Calculated properties

A C atom (in a molecule with no bond to the surface; bonded to 3 H and S) of intact adsorbed MeSO3H on OH/H-terminated Si(100)-(2×1) (one of each per dimer, all OH on the same side of the dimer row) (surface coverage 0.85 nm⁻²) was studied in r²SCAN ΔSCF on r²SCAN+rVV10 geometries (remark: not checked against measurements; the surface is metastable, as it has a lower form; at best metastable, as a reacted form is lower), where its chemical shift ΔEb of the C 1s core level relative to C with 3 H and one S as bonded neighbours in an isolated CH3SO3H molecule equals -1.09 eV, its initial-state part of the C 1s shift (relative to C bonded to 3 H and S in gaseous MeSO3H) equals 0.09 eV and its final-state (screening) part of the C 1s shift (relative to C bonded to 3 H and S in gaseous MeSO3H) equals -1.18 eV. A C atom (bonded to H, N and 2 C; one of 2 alike) of intact adsorbed SiH3(NiPr2) on bare β-Si3N4 (0001) surface (surface coverage 0.67 nm⁻²) was studied in r²SCAN ΔSCF on r²SCAN+rVV10 geometries (remark: not checked against measurements; the surface is metastable, as it has a lower form; at best metastable, as a reacted form is lower), where its core-level C 1s binding-energy shift (relative to C bonded to H, N and 2 C in gaseous SiH3(NiPr2)) equals 0.87 eV, its initial-state part of the C 1s shift (relative to C bonded to H, N and 2 C in gaseous SiH3(NiPr2)) equals 2.06 eV and its final-state (screening) part of the C 1s shift (relative to C bonded to H, N and 2 C in gaseous SiH3(NiPr2)) equals -1.19 eV. A C atom (in C10H10Co2O4; bonded to O and 2 Co, and to Ir of the surface) of reacted dicobalt hexacarbonyl tert-butylacetylene (split into C10H10Co2O4 (on Ir), CO (on Ir and O) and CO2 (with O from the slab, with no bond to the surface)) on 0.25 ML O(fcc)/Ir(111)-(2×2) (surface coverage 0.98 nm⁻²) was studied in PBEsol ΔSCF on r²SCAN+rVV10 geometries (remark: not checked against measurements; other products may be lower), where its core-level C 1s binding-energy shift (relative to C bonded to O and Co in gaseous CCTBA, a mean over 6 such atoms, after adding the adsorbate-free surface's work function) equals -1.95 eV. Within HSE06 ΔSCF on r²SCAN+rVV10 geometries, a C atom (bonded to 3 H and C; C-C 1.53 Å; one of 3 alike) of intact adsorbed Hf(NEtMe)4 on α-cristobalite SiO2(101) surface with 4.9 F atoms per nm² (surface coverage 0.61 nm⁻²) (remark: not checked against measurements) is found to have a ΔBE(C 1s) vs. C bonded to 3 H and 1 C in Hf(NEtMe)4(g) of 0.52 eV. Within HSE06 ΔSCF on r²SCAN+rVV10 geometries, a C atom (in C4H10AlO; bonded to 3 H and C; one of 2 alike) of the adsorbed product of the step AlMe2(OiPr) → AlMe(OiPr)* + Me* on bare Ge(100), with buckled dimers (p(2×2)) (coverage 0.78 per nm²) (remark: not checked against measurements; the product may have lower forms) is found to have a C 1s binding energy shift relative to C bonded to 3 H and C in gas-phase AlMe2(OiPr) of -0.38 eV. A C atom (bonded to 3 H and N; one of 6 alike) of intact adsorbed HfCp(NMe2)3 on bare (010) surface of NiSi (space group Pnma, b < a and b < c) (surface coverage 0.44 nm⁻²) was studied in PBEsol ΔSCF on r²SCAN+rVV10 geometries (remark: not checked against measurements; the thin slab distorts; the surface is metastable, as it has a lower form), where its work-function-corrected C 1s BE shift (adsorbate-free surface Φ added) relative to C coordinated to 3 H and one N in tris(dimethylamino)cyclopentadienylhafnium vapor equals -0.27 eV. A C atom (in C2H6In; bonded to 3 H and In; C-In 2.15 Å) of reacted InMe3 (split into C2H6In (on F and O) and CH3 (on Zn)) on fluorinated wurtzite ZnO(10-10), with 11.9 F per nm² (coverage 0.75 per nm²) was studied in PBEsol ΔSCF on r²SCAN+rVV10 geometries (remark: not checked against measurements; the surface is metastable, as it has a lower form; other products may be lower), where its C 1s core-level shift relative to C bonded to 3 H and In in gas-phase InMe3 equals 0.58 eV. Within RPBE ΔSCF on r²SCAN+rVV10 geometries, a C atom (bonded to 3 H and S) of intact adsorbed MeSO3H on bare Co(0001) surface (surface coverage 1.19 nm⁻²) (remark: not checked against measurements; at best metastable, as a reacted form is lower) is found to have a core-level C 1s binding-energy shift (relative to C bonded to 3 H and S in gaseous MeSO3H, after adding the adsorbate-free surface's work function) of -1.61 eV. A C atom (bonded to 3 H and C; one of 2 alike) of intact adsorbed iPrOH on aminated monoclinic HfO2(001), with 3.8 bridging NH2 and 3.8 bridging OH per nm² (coverage 0.95 per nm²) was studied in HSE06 ΔSCF on r²SCAN+rVV10 geometries (remark: not checked against measurements; the surface is metastable, as it has a lower form), where its carbon 1s binding-energy shift relative to gas-phase (CH3)2CHOH C bonded to 3 H and C, averaged over 2 such atoms equals -0.39 eV. A C atom (in C5H7O2; bonded to O and 2 C; one of 2 alike) of reacted acetylacetone (enol) (split into C5H7O2 (on In) and H (on O)) on bare bixbyite In2O3(111) (coverage 0.56 per nm²) was studied in r²SCAN ΔSCF on r²SCAN+rVV10 geometries (remark: not checked against measurements; other products may be lower; less sure, as electrons probably drifted into a level that the hole pulls down), where its C 1s BE shift vs. C bound to O and 2 C in Hacac vapor, r(C–O) 1.25 Å, r(C–C) 1.43–1.50 Å equals -0.62 eV and its final-state (screening) part of the C 1s shift (relative to C bonded to O and 2 C in gaseous Hacac, C-O 1.25 Å, C-C 1.43 to 1.50 Å) equals -1.53 eV. Within r²SCAN ΔSCF on r²SCAN+rVV10 geometries, a C atom (bonded to O and 2 C, and to As of the surface) of intact adsorbed hexafluoroacetylacetone (enol) on bare, unpassivated (110) GaAs (surface coverage 0.74 nm⁻²) (remark: not checked against measurements) is found to have a XPS chemical shift of C 1s referenced to C bound to O and 2 C in gaseous Hhfac, with bond lengths to heavy atoms of 1.31, 1.36 and 1.52 Å of -2.76 eV, an initial-state part of the C 1s shift (relative to C bonded to O and 2 C in gaseous Hhfac, 1.31, 1.36 and 1.52 Å from its heavy neighbours) of -0.48 eV and a final-state (screening) part of the C 1s shift (relative to C bonded to O and 2 C in gaseous Hhfac, 1.31, 1.36 and 1.52 Å from its heavy neighbours) of -2.28 eV. A C atom (in C6H16HfN2; bonded to 3 H and N; one of 2 alike) of the adsorbed product of the step O-H* + O-Hf(NEtMe)3* → (O)2Hf(NEtMe)2* + HNEtMe (earlier: Hf(NEtMe)4 binds at O-H and loses NEtMe as HNEtMe) on hydroxylated m-ZrO2(-111) slab with 4.5 bridge-bonded OH per nm² of surface (surface coverage 0.75 nm⁻²) was studied in r²SCAN ΔSCF on r²SCAN+rVV10 geometries (remark: not checked against measurements; the product may have lower forms), where its core-level C 1s binding-energy shift relative to C bonded to 3 H and N in gaseous Hf(NEtMe)4, a mean over 4 such atoms equals -0.80 eV, its ΔBE_initial(C 1s) vs. C bonded to 3 H and N in gas-phase Hf(NEtMe)4, 4-atom mean equals 0.02 eV and its screening contribution to the C 1s CLS relative to gas-phase TEMAHf (C bonded to 3 H and N, averaged over 4 such atoms) equals -0.82 eV. Within r²SCAN ΔSCF on r²SCAN+rVV10 geometries, a C atom (in C3H9Si; bonded to 3 H and Si; one of 3 alike) of the adsorbed product of the step C-H* + SiMe3(NMe2) → C-SiMe3* + HNMe2 on diamond(111)-H, every outermost C atom singly capped by H (surface coverage 1.14 nm⁻²) (remark: not checked against measurements; the product may have lower forms) is found to have a shift in carbon 1s binding energy from its value for C bonded to 3 H and one Si in N,N-dimethyltrimethylsilylamine vapour of -1.33 eV, an initial-state contribution to the C 1s core-level shift relative to C bonded to 3 H and Si in gas-phase SiMe3(NMe2) of 0.12 eV and a final-state contribution to the C 1s core-level shift relative to C bonded to 3 H and Si in gas-phase SiMe3(NMe2) of -1.45 eV. Within PBEsol ΔSCF on r²SCAN+rVV10 geometries, a C atom (in C9H21O3Ti; bonded to H, O and 2 C; one of 3 alike) of the adsorbed product of the step N-H* + Ti(OiPr)4 → N-Ti(OiPr)3* + iPrOH on (111)-oriented TiN with one NH on every N site of the next growth layer (surface coverage 1.08 nm⁻²) (remark: not checked against measurements; an idealized termination; the product may have lower forms; the hole is probably overscreened in this small cell) is found to have a core-level C 1s binding-energy shift (relative to C bonded to H, O and 2 C in gaseous Ti(OiPr)4, after adding the adsorbate-free surface's work function) of -1.46 eV. A C atom (in C9H17HfN2; bonded to 3 H and N; C-N 1.45 Å; one of 3 alike) of reacted HfCp(NMe2)3 (split into C9H17HfN2 (on O) and C2H6N (on Sn)) on bare rutile SnO2(110) (coverage 0.78 per nm²) was studied in HSE06 ΔSCF on r²SCAN+rVV10 geometries (remark: not checked against measurements; other products may be lower), where its ΔEB(C 1s) relative to C bound to one N and 3 H in gaseous (C5H5)Hf[N(CH3)2]3 equals 0.87 eV. A C atom (in C2H6In; bonded to 3 H and In; one of 2 alike) of the adsorbed product of the step Si-H* + InMe3 → Si-InMe2* + CH4 on H-terminated Si0.5Ge0.5(100)-(2×1) (one H per dimer atom) (surface coverage 0.82 nm⁻²) was studied in PBEsol ΔSCF on r²SCAN+rVV10 geometries (remark: not checked against measurements; one random arrangement of the alloy; the product may have lower forms), where its C 1s core-level shift relative to C bonded to 3 H and In in gas-phase InMe3 equals -1.26 eV.